Simulation summary

NiCuO$_{2}$ (space group C2/m), +1% biaxial strain in the (001) plane / PET-OMat-S (machine-learned potential) / lowest zone-center optical phonon frequency (negative if imaginary): 148.3 cm^-1